Computed values

- tetragonal RuFeSr4O8 (P4/mmm): r2SCAN calculated band gap 0.00 eV
- BaWO4 (I-42m): PBE calculated band gap 4.72 eV
- BaAl2Se2S2 (Fddd): HSE06 calculated band gap 4.16 eV
- hexagonal AgRbTe (P63/mmc): r2SCAN calculated band gap 0.90 eV